DFT results

[TASK] La on Si's site with added H near the interface of nitrided SiO2 on the polar faces of 4H-SiC, 2.9 Å into the 4H-SiC from interface 1, the Si face, (0001), of 4H-SiC against nitrided SiO2 (remark: one site in one model; shallow levels aren't counted): stable charge with the Fermi level at the VBM of 4H-SiC = 1 e, stable charge with the Fermi level at the CBM of 4H-SiC = -1 e